Compound	Symmetry	Case	Theory	Sharvin conductance per unit area through the (001) plane [×10¹⁵ S/m²]	Sharvin conductance per unit area through the (110) plane [×10¹⁵ S/m²]	Sharvin conductance per unit area through the (111) plane [×10¹⁵ S/m²]
L12 TiIr3	Pm-3m	r2SCAN structure	PBEsol	0.986	0.953	0.969